Simulation summary

With r2SCAN+rVV10, we obtain for cubic CaCr₂Te₄ [Fd-3m, no. 227] a formation energy per atom of -0.71 eV atom⁻¹.

Calculations on TiBO3 [C2/c] with r2SCAN+U yield a formation energy per atom of -2.96 eV atom⁻¹.

Calculations on monoclinic Ag₃NiNbO₅ [C2/m, no. 12] with r2SCAN+U yield a formation energy per atom of -1.29 eV atom⁻¹.

Calculations on orthorhombic Sc₄V₄SnGe₃ [Amm2, no. 38] with DFT (r2SCAN) yield a formation energy per atom of -0.55 eV atom⁻¹.

Calculations on triclinic B₂O₂S [P-1, no. 2] with r2SCAN+rVV10 yield a formation energy per atom of -1.85 eV atom⁻¹.

With r2SCAN+rVV10, we obtain for triclinic Gd₂PdAuSe₅ [P1, no. 1] a formation energy per atom of -1.22 eV atom⁻¹.

Calculations on triclinic CuGaGeP₃ [P-1, no. 2] with r2SCAN+rVV10 yield a formation energy per atom of -0.22 eV atom⁻¹.

Calculations on orthorhombic Fe₂SiO₃Se [Cmcm, no. 63] with r2SCAN+rVV10 yield a formation energy per atom of -1.73 eV atom⁻¹.

With r2SCAN+rVV10, we obtain for monoclinic TiP₃N₆ [P2₁/c, no. 14] a formation energy per atom of -0.74 eV atom⁻¹.

Calculations on rhombohedral Na₃LiFe₄O₁₂ [R-3, no. 148] with DFT (r2SCAN) yield a formation energy per atom of -1.52 eV atom⁻¹.

Calculations on Ni2Cu [P-3m1] with DFT (r2SCAN) yield a formation energy per atom of 0.04 eV atom⁻¹.

Calculations on triclinic MoBr₄Cl [P-1, no. 2] with r2SCAN+U+rVV10 yield a formation energy per atom of -0.56 eV atom⁻¹.

Calculations on tetragonal LiMgNiMoO₄ [I-4m2, no. 119] with r2SCAN+U yield a formation energy per atom of -2.08 eV atom⁻¹.

Calculations on orthorhombic KLi₄Ba₃H₁₁ [P2₁2₁2₁, no. 19] with DFT (r2SCAN) yield a formation energy per atom of -0.54 eV atom⁻¹.

With hybrid DFT (HSE06), we obtain for Sr3IrO5 [C2/c] a formation energy per atom of -2.17 eV atom⁻¹.

Calculations on orthorhombic MnCo₂As [Cmcm, no. 63] with DFT (r2SCAN) yield a formation energy per atom of -0.20 eV atom⁻¹.

Calculations on cubic CaRu₂ [Fd-3m, no. 227] with DFT (r2SCAN) yield a formation energy per atom of 0.10 eV atom⁻¹.

With DFT (r2SCAN), we obtain for NiBe2 [Cmcm] a formation energy per atom of -0.34 eV atom⁻¹.

With DFT (r2SCAN), we obtain for monoclinic Zr₂GeO₂ [P2₁/m, no. 11] (non-spin-polarized) a formation energy per atom of -2.54 eV atom⁻¹.

Calculations on tetragonal Mn₂NiCu [I4/mmm, no. 139] with OFR2 yield a formation energy per atom of -0.06 eV atom⁻¹.

With DFT (r2SCAN), we obtain for orthorhombic La₂Mn₄GeSiC₂ [Amm2, no. 38] a formation energy per atom of -0.39 eV atom⁻¹.

Calculations on monoclinic BaPd₃Si₅ [P2₁/m, no. 11] with DFT (r2SCAN) yield a formation energy per atom of -0.50 eV atom⁻¹.

Calculations on orthorhombic LiAlH₄ (lithium aluminium hydride) [Pban, no. 50] with DFT (r2SCAN) yield a formation energy per atom of -0.18 eV atom⁻¹. As measured, LiAlH4 (P21/c) has a formation enthalpy of -116.3 kJ/mol (298.15 K).

Calculations on monoclinic NaScGe₂S₆ [C2/c, no. 15] with r2SCAN+rVV10 yield a formation energy per atom of -1.00 eV atom⁻¹.